Calculated properties

Task: estimate the HSE06 result for a neutral O vacancy in HgCdTa2O7 (Imma) (O-rich).
Answer: defect formation energy 2.00 eV